Simulation summary

rMS-RPBEl predicts that Sr substituting for La (next to 3 S and 3 Se) in La8AsSe4S3 [R-3m] (1 in 16) has a density of states within about 0.4 eV of the Fermi level of 0.484 states/eV per atom.